We ran HSE06 on r2SCAN geometries on an O atom (bonded to 2 In and 2 Zn; 3.12 Å from the defect) at an O vacancy (charge +2; the missing O was bonded to 2 In and 2 Zn; nearest metals Zn at 2.0 Å, In at 2.4 Å, In at 2.4 Å, Zn at 3.0 Å and Ga at 3.4 Å) in amorphous indium gallium zinc oxide with an atomic ratio of In:Ga:Zn = 1:1:2 (remark: such values missed their lab check; a learned potential made the glass; includes a lasting rearrangement of the glass) and found that its quadrupole coupling C_Q of ¹⁷O is -3.05 MHz. We ran rev-vdW-DF2 on two-layer HfSe₂ with antiparallel alignment and atomic planes ordered AbC AcB from bottom to top (under a vertical pressure of 2 GPa, sites lettered from the bottom, anions in capitals) (remark: not checked against measurements) and found that its electrostatic potential step (vacuum above minus below) is 98.2 mV, its interlayer shear mode of rigid layers is 16.2 cm-1, its interlayer breathing mode of rigid layers is 37.8 cm-1 and its mean electrostatic potential at the upper layer's atoms minus the lower's is 80.9 mV. When the gas-phase dissociative ionization e⁻ + Ge(OH)(hfac) → Ge(OH)⁺ + hfac + 2 e⁻ (hfac: hexafluoroacetylacetonato) is calculated with PBE0-D3(BJ)//ωB97X-D3(BJ) (remark: not checked against measurements), the thermochemical threshold energy at 0 K is 11.08 eV. When an O atom (bonded to 4 In; 2.84 Å from the defect) at an O vacancy holding two H (charge 0; as two H on metals; the missing O was bonded to 1 In and 2 Ga; nearest metals Ga at 1.8 Å, In at 2.1 Å, Ga at 2.9 Å, Ga at 3.0 Å and Ga at 3.3 Å) in amorphous In-Ga oxide (In:Ga = 1:1) is calculated with r2SCAN meta-GGA (remark: not checked against measurements; a learned potential made the glass; includes a lasting rearrangement of the glass; with the core hole its sign may differ), the initial-state O 1s binding-energy shift (relative to its element's mean in the defect-free film) is 0.33 eV and the initial-state O 1s binding-energy shift (relative to the same atom without the defect) is -0.03 eV. When a surface Ga atom (bonded to 3 O, and to N of the adsorbate; 1.0 Å below the adsorbate-free surface's top heavy atom) beside reacted Ta(NMe2)5 (split into C8H24N4Ta (on Ga and O) and C2H6N (on Ga)) on clean amorphous InGaZnO₄ (coverage 0.86 per nm²) is calculated with r2SCAN on r2SCAN+rVV10 geometries (remark: one small patch, and a learned potential made the glass; other products may be lower), the Bader charge of Ga (ground state) is 1.84 e and the Bader charge of Ga (with the core hole, counting its charge) is 2.20 e. We ran r2SCAN+rVV10 on monoclinic (P21/c) HfO₂ where La occupies 3.12% of the cation sites and F occupies 1.56% of the anion sites (stress-free, one quasi-random Hf31LaO63F cell) (remark: not checked against measurements) and found that its Hill bulk modulus is 181 GPa and its Hill shear modulus is 99 GPa. When the reaction Sc(PMe3)* + PMe3(g) → Sc(PMe3)2* at a top Sc atom (originally bonded to 5 F) on ScF3(100) at its fivefold site (1.62 nm² cell) is calculated with rev-vdW-DF2//r2SCAN+rVV10 (remark: not checked against measurements; a state may be metastable; includes a rearrangement of the surface), the reaction energy of the ligand's uptake is 0.96 eV. When the solution-phase oxidation by HO₂⁻ of the Si–Si linkage in SiH₂F–SiH₃ (a cluster mimicking silicon, with water as solvent) (3 further explicit waters, etchant at 1 mol/L, multistep oxidation) is calculated with B3LYP-D4/C-PCM (remark: this method missed its lab check), the Gibbs energy rise at 25 °C (between the two points that set ωB97M-V's barrier) is 23.0 kJ/mol. When an O atom (neighbours Zn at 2.08 Å (which has 4 O), In at 2.09 Å (5 O), In at 2.17 Å (5 O), In at 2.37 Å (6 O)) in amorphous In-Zn mixed oxide with a molar In-to-Zn ratio of 5:1 (defect-free, quenched sample 1) is calculated with HSE06 ΔSCF on r2SCAN geometries (remark: not checked against measurements; a learned potential made the glass), the core-level O 1s binding-energy shift (relative to its element's mean in the defect-free film) is 0.50 eV. When fcc Ir(221) with a flat, clean surface (primitive surface cell) is calculated with r2SCAN + Boltzmann transport (remark: this method missed its lab check), the diffuseness 1 - p of electron scattering (share of drift momentum lost, 0 if specular) is 0.735, the added resistivity times thickness per surface of a thick film (averaged over current directions) is 4.73 μΩ cm nm, the added resistivity times thickness per surface of a thick film (current along [1-10]) is 3.53 μΩ cm nm, the added resistivity times thickness per surface of a thick film (current along [11-4]) is 5.93 μΩ cm nm, the diffuseness 1 - p of electron scattering (share of drift momentum lost, 0 if specular) (before relaxation) is 0.712 and the added resistivity times thickness per surface of a thick film (if it were fully diffuse) is 6.44 μΩ cm nm. When polar orthorhombic (Pca21) HfO2 with Ca on 6.25% of the cation sites and compensating vacancies on 3.12% of the O sites (stress-free, one quasi-random Hf30Ca2O62 cell, single domain, axis 1 the long one and 3 along the polarization as counted from fluorite) is calculated with r2SCAN meta-GGA (remark: not checked against measurements), the piezoelectric constant e33 is -1.06 C/m², the piezoelectric constant e31 is -1.38 C/m², the piezoelectric constant e32 is -1.41 C/m², the piezoelectric constant e15 is -0.25 C/m² and the piezoelectric constant e24 is 0.51 C/m². When w-GaN:Sc with Sc at 16.7% of cation sites ((0001) film at +3% biaxial strain, one quasi-random Ga40Sc8N48 cell, uniform polarization reversal through the layered hexagonal structure) is calculated with r2SCAN meta-GGA, the spontaneous polarization (half the charge switched along c) is 113.3 μC/cm².